## 3C-carborundum, interstitial Cu atom (Cu_i), q = +1, no scattering by free electrons or holes
PBEsol (partly with r²SCAN force constants) + T-matrix and Boltzmann transport results
remark: the same calculation in r2SCAN missed its lab check on dopants that give free carriers; the defect's scattering is probably a little low; may not be converged in the phonon mesh; rough, as it's largely extrapolated to long waves
κ_L at 300 K with 1 × 10²¹ defects/cm³: 75.5 W/m-K

## IGZO (R3m), As at the In position (As_In), ordered cell, q = +2, no phonon-electron scattering, n_def = 1e20 cm⁻³, isotropic average
PBEsol (partly with r²SCAN force constants) + T-matrix and Boltzmann transport results
remark: the same calculation in r2SCAN missed its lab check on dopants that give free carriers; the real, disordered material conducts heat much less well
phonon thermal conductivity at 300 K with the defect's mass mismatch but unchanged force constants: 22.7 W/m-K

## alpha-aluminum(III) oxide, interstitial Li atom (Li_i), defect charge +1, conc. 1E20 cm-3, w/o free-carrier scattering, directional avg.
PBEsol (partly with r²SCAN force constants) + T-matrix and Boltzmann transport results
remark: the same calculation in r2SCAN missed its lab check on dopants that give free carriers; the defect's scattering is probably a little low
κ_ph at 300 K for a 20 nm phonon-boundary scattering length: 11.6 W/m-K
κ_ph at 300 K for a 100 nm phonon-boundary scattering length: 19.3 W/m-K
κ_ph at 300 K for a 1000 nm phonon-boundary scattering length: 28.5 W/m-K

## diamond (carbon), substitutional La (La_C), q = -1, no scattering by free electrons or holes
HSE06 (partly with r²SCAN force constants) + T-matrix and Boltzmann transport results
remark: the same calculation in r2SCAN missed its lab check on dopants that give free carriers; rough, as it's largely extrapolated to long waves; from a small supercell, whose images affect the defect strongly
κ_L at 300 K with 1 × 10²¹ defects/cm³: 86.0 W/m-K

## wurtzite AlN (P63mc), P on Al's site, neutral, 1e20 defects/cm³, averaged over directions
r²SCAN + T-matrix and Boltzmann transport results
remark: this method missed its lab check
κ_ph at 300 K for a 20 nm phonon-boundary scattering length: 27.4 W/m-K
κ_ph at 300 K for a 100 nm phonon-boundary scattering length: 54.9 W/m-K
κ_ph at 300 K for a 1000 nm phonon-boundary scattering length: 87.7 W/m-K

## gallium monophosphide, F at the P position (F_P), zero net charge, vacancy-interstitial-type complex with fluorine off-center, concentration 1x10^20 cm^-3
r²SCAN + T-matrix and Boltzmann transport results
remark: this method missed its lab check
phonon thermal conductivity at 300 K with the defect's mass mismatch but unchanged force constants: 101 W/m-K
LTC at 300 K with the defect modelled solely by changes in interatomic force constants: 31.4 W/m-K

## magnesium monoxide, Ag at the Mg position (Ag_Mg), q = -1, no scattering by free electrons or holes
r²SCAN + T-matrix and Boltzmann transport results
remark: this method missed its lab check on dopants that give free carriers; the defect's scattering is probably a little low
lattice thermal conductivity κ_L (300 K, 1e17 defects/cm³): 53.7 W/m-K
lattice thermal conductivity at 300 K for a defect concentration of 1 × 10¹⁸ cm⁻³: 53.4 W/m-K
κ_L at 300 K with 1 × 10¹⁹ defects/cm³: 51.1 W/m-K
k_ph (300 K, defect conc. 1e20 cm⁻³): 39.6 W/m-K
κ_L at 300 K with 1 × 10²¹ defects/cm³: 17.4 W/m-K